First-principles data

DFT (r2SCAN) run on trigonal ZnGaAlF6 in P312 finished: magnitude of CQ(Ga) = 4.74 MHz, maximum gallium nuclear quadrupole resonance (NQR) frequency = 2.37 MHz, Al-site Vzz = 0.177 ×10²¹ V/m², asymmetry parameter η of the Al EFG tensor = 0.00, magnitude of CQ(Al) = 0.627 MHz, maximum aluminum nuclear quadrupole resonance (NQR) frequency = 0.188 MHz
DFT (r2SCAN) run on monoclinic Au2ZnAl in C2/m finished: magnitude of CQ(Al) = 0.973 MHz, maximum aluminum nuclear quadrupole resonance (NQR) frequency = 0.258 MHz
DFT (r2SCAN) run on La2Pd3InGa4 in P-4m2 finished: magnitude of CQ(In) = 135 MHz, maximum indium nuclear quadrupole resonance (NQR) frequency = 22.4 MHz
r2SCAN+rVV10 run on triclinic C17H13BrN4O2S in P-1 finished: magnitude of CQ(Br) = 536 MHz, maximum bromine nuclear quadrupole resonance (NQR) frequency = 268 MHz
r2SCAN+U run on orthorhombic BaSm2CoO5 in Immm finished: magnitude of CQ(Co) = 125 MHz, maximum cobalt nuclear quadrupole resonance (NQR) frequency = 26.6 MHz
r2SCAN+rVV10 run on molybdenite (molybdenum(IV) sulfide) in P63/mmc finished: magnitude of CQ(S) = 9.22 MHz, maximum sulfur nuclear quadrupole resonance (NQR) frequency = 4.61 MHz
DFT (r2SCAN) run on monoclinic Ba2Cu2PuS5 in C2/m finished: magnitude of CQ(Cu) = 10.6 MHz, maximum copper nuclear quadrupole resonance (NQR) frequency = 5.47 MHz
DFT (r2SCAN) run on hexagonal SrAu3Ga in P63/mmc finished: magnitude of CQ(Ga) = 11.6 MHz, maximum gallium nuclear quadrupole resonance (NQR) frequency = 5.80 MHz